Calculations on P21/c As2Se3(010) on I4mm Pb2ZrTiO6(110) [perovskite (100)] with r²SCAN+rVV10 with HSE06 band edges yield a hole barrier from As<sub>2</sub>Se<sub>3</sub> into Pb<sub>2</sub>ZrTiO<sub>6</sub> of -0.05 eV.